formula	symmetry	case	method	result
W₇Mo₅ (100) surface	C2/m	film thickness 20.0 Å	HSE06	E_vac − EF 4.7 eV
CsRbMg₂Bi₂	P4mm	In substituting for Mg (InMg), on 1 of 8 sublattice sites	r2SCAN	a-axis length 5.055 Å; unit cell dimension c 8.952 Å; mean dopant–neighbour distance over the 4 closest atoms 3.099 Å; change in average atomic volume 1.514 %